PBEsol predicts that ordered In0.5Al0.5Sb [P3m1] has a hole mass (harmonic mean over directions) of 0.085 m_e.
r²SCAN predicts that ordered Cd0.125Zn0.875Te [R3m] has a hole mass (harmonic mean over directions) of 0.359 m_e.
LAK predicts that PbCd3S4 [Pm] (+2.25% biaxial strain in the (001) plane, other dimensions held) has a hole mass (harmonic mean over directions) of 0.927 m_e, an energy relative to the unstrained cell of 9.512 meV/atom and a mean in-plane stress, positive in tension of 2.255 GPa.
r²SCAN predicts that Rb2NiBrCl2I [Amm2] (remark: doubtful) has a hole mass (harmonic mean over directions) of 7.523 m_e.
r²SCAN predicts that HgInN3O6 [R3] has a hole mass (harmonic mean over directions) of 1.515 m_e.
MS2 predicts that Al2SSeTe [P1] (P1 order with 62% unlike pairs) has a hole mass (harmonic mean over directions) of 1.019 m_e.
LDA predicts that NaZnAsO4 (sodium zinc arsenate) [I-4] (remark: doubtful) has a hole mass (harmonic mean over directions) of 3.015 m_e.
r²SCAN predicts that Ba2Sr2Se3Te [Pmmm] (-2% biaxial strain in the (001) plane) has a hole mass (harmonic mean over directions) of 0.460 m_e, an energy relative to the unstrained cell of 7.339 meV/atom and a mean in-plane stress, positive in tension of -1.643 GPa.